amorphous phase of InGaZnO4, reaction Ga-O + H2 → Ga-H + H-O of one molecule with one Ga-O bond, at one 1.86 Å bond picked as typical, with the attacked Ga bonded to 4 O, and the leaving O to 2 Ga, 1 Zn and 1 In at angles of 83°, 98° and 116° to the bond
functional: PBE0-D3(BJ) on r²SCAN+rVV10 geometries
remark: the same calculation in r2SCAN+rVV10 missed its lab check on reaction energies; a learned potential made the glass; other bonds change too; the search is unsure in glasses with a metal; reducing the cations instead may be far more favourable; the attacked bond doesn't fully break
reaction energy relative to the gas-phase molecule and the pristine glass (negative = exothermic): 0.49 eV

the gas-phase dissociative ionization e⁻ + Hf(NMe2)2(OH)2 → Hf(NMe2)2(OH)⁺ + OH + 2 e⁻
functional: PBE0-D3(BJ)//ωB97X-D3(BJ)
remark: not checked against measurements
thermodynamic threshold energy at 0 K: 11.10 eV

Si(100) 2×1 with both atoms of every dimer bearing one Cl, etch step (*Si)2(*SiCl)SiCl + H(g) → (*Si)2SiHCl + *SiCl• (H• breaking the Si-Si dimer bond), lateral cell area of 1.18 nm²
functional: HSE06-D3(BJ)//r²SCAN+rVV10 with a ωB97M-V cluster correction
remark: not checked against measurements
adsorption energy before reaction (negative if bound): 0.02 eV
reaction energy relative to the separated reactants: -1.28 eV

SiCl(CH3)3* → Si(CH3)3* + Cl* on Cu(111)
functional: harmonic transition-state theory on RPBE//rev-vdW-DF2
remark: the reactant is unbound in this method, so this means little
base-10 logarithm of the forward reaction rate constant in s⁻¹ at 200 °C: -2.6
base-10 logarithm of the forward reaction rate constant in s⁻¹ at 300 °C: -0.1
base-10 logarithm of the forward reaction rate constant in s⁻¹ at 400 °C: 1.7

amorphous SiO2 with a surface OH density of 4.1 nm⁻², band of the bend of SiH bonded to two Cl and O (the lower in wavenumber of 2 such; one mode per cell) at the reacting site before the step O-SiHCl2* + H2O → O-SiHCl(OH)* + HCl (earlier: SiHCl3 binds at O-H and loses Cl as HCl), lateral cell size 1.5 nm²
functional: r²SCAN+rVV10
remark: not checked against measurements; one small patch, and a learned potential made the glass
absolute IR intensity A per cell (E-field perpendicular to the surface): 31 km/mol

SiCl3F(ads) on NbSi2(10-12) with Si termination
functional: rev-vdW-DF2
remark: this method missed its lab check on binding energies
ΔG of adsorption at 200 °C and a pressure of 10 Pa, harmonic adsorbate model: 0.82 eV
ΔG of adsorption at 300 °C and a pressure of 10 Pa, harmonic adsorbate model: 1.06 eV
ΔG of adsorption at 400 °C and a pressure of 10 Pa, harmonic adsorbate model: 1.29 eV

Ru adatom on a freestanding h-BN monolayer
functional: HSE06
remark: the spin is unsure; such sites, shapes and spins missed their lab check
total spin moment, charge state -1: 3 μB

gas-phase dissociative electron attachment e⁻ + GeEtCl2 → GeEtCl + Cl⁻
functional: r²SCAN-D4//ωB97X-D3(BJ)
remark: not checked against measurements
thermodynamic threshold energy at 0 K: -0.66 eV

NH3 adsorbate on the silicon-terminated (111) face of TiSi2 in the C54 structure
functional: rev-vdW-DF2
remark: this method missed its lab check
surface binding energy of the adsorbate, Eb (negative if bound): -0.69 eV

gas-phase reaction Ti(C5Me5)(OiPr)3 → Ti(C5Me5)(OH)(OiPr)2 + propene
functional: ωB97M(2)//PBE0-D3(BJ)
remark: not checked against measurements
ΔH(298 K) of reaction: 78.7 kJ mol⁻¹

substitutional chlorine impurity (Cl_O) in an amorphous oxide of Ga and Zn in the atomic ratio 2:1, charge +1, as a chloride ion, with Cl bonded to Ga at 2.27 Å, Zn at 2.64 Å, Ga at 2.65 Å, Zn at 2.70 Å
functional: r²SCAN
remark: a learned potential made the glass
maximum harmonic wavenumber ν̃_max of the defect atoms, host held fixed: 288 cm^-1
net Bader charge of that chlorine atom: -0.64 e

pristine W(110), reaction Ru(tmm)(CO)3 → C7H5O3Ru* + H* (by C-H scission; Ru(tmm)(CO)3 = tricarbonyl(trimethylenemethane)ruthenium) at a full inhibitor layer of aniline (bound by aniline → C6H6N* + ½ H2; 2.0 per nm²), 1.48 nm² surface unit cell, gas-phase pressure of 10 Pa
functional: transition-state theory on r²SCAN+rVV10
remark: not checked against measurements; assumes that the H is carried off; no path to this product was searched; with estimated vibrations
lg(r_net / s⁻¹) per site, competing pathways excluded, T = 150 °C: -30.1
lg(r_net / s⁻¹) per site, competing pathways excluded, T = 250 °C: -21.8
lg(r_net / s⁻¹) per site, competing pathways excluded, T = 350 °C: -16.2

clean p(2×2)-reconstructed Ge(100) surface with asymmetric (buckled) dimers after uptake of 6.3 HBr/nm², lateral cell area of 1.28 nm²
functional: HSE06//r²SCAN+rVV10
remark: a rebuilt layer, which a real surface needn't reach; r2SCAN+rVV10 missed its lab check on level shifts
change in vacuum level on surface modification, aligned to the potential in the slab interior: 1.02 eV

bare β-Ga2O3(010), surface Ga atom (bonded to 3 O, and to Cl of the adsorbate; 0.1 Å below the adsorbate-free surface's top heavy atom; one of 2 alike) beside the adsorbed product of the step MoO2Cl2 → MoO2Cl* + Cl*, coverage 0.73 per nm²
functional: r²SCAN+rVV10
remark: the surface is metastable, as it has a lower form; the product may have lower forms
distance from Ga to its nearest bonded O neighbour: 1.79 angstrom
largest bond length d(Ga–O): 1.86 angstrom
Ga–Cl bond length to the adsorbate: 2.40 angstrom

gas-phase reaction [MoCl5]2 → 2 MoCl5
functional: a collision-limit estimate on ωB97M(2)//PBE0-D3(BJ)
remark: not checked against measurements; a ground state's spin is unsure
log10 of the upper-bound first-order rate constant (s⁻¹) in the high-pressure limit at 200 °C: 11.3
log10 of the upper-bound first-order rate constant (s⁻¹) in the high-pressure limit at 300 °C: 12.8

isolated N⁰–Mo⁰ atom pair, lowest electronic state found, classical scattering, repulsive part of the potential, vs. center-of-mass energy
functional: scalar-relativistic ωB97M-V
remark: not checked against measurements
momentum transfer cross-section σmt at a collision energy of 100 eV: 2.43 Å²
momentum transfer cross-section σmt at a collision energy of 300 eV: 1.52 Å²
momentum transfer cross-section σmt at a collision energy of 1000 eV: 0.741 Å²
momentum transfer cross-section σmt at a collision energy of 3000 eV: 0.329 Å²